With r2SCAN meta-GGA, we obtain for trigonal BiInCuNi3 in P3m1 (remark: doubtful: it includes the strain energy of another functional's geometry) a ΔE_f of 0.12 eV/atom.